Computed values

With HSE, we obtain for a sheet of monoclinic CdGeBr4 (C2/m, No. 12) (1-layer-thick film) (remark: doubtful: it includes the strain energy of another functional's geometry) a ΔE_f of -0.83 eV atom⁻¹.
With LDA, we obtain for tetragonal AuCu2 (I4/mmm, No. 139) (remark: doubtful: it includes the strain energy of another functional's geometry) a ΔE_f of -0.01 eV atom⁻¹.
Calculations on Pb6SSe5 (C2/m) with MACE-MPA-0 (machine-learned potential) yield a ΔE_f of -0.57 eV atom⁻¹.
With WC, we obtain for monoclinic Cs2HOCl (P2_1/m, No. 11) (remark: doubtful: it includes the strain energy of another functional's geometry) a ΔE_f of -1.60 eV atom⁻¹.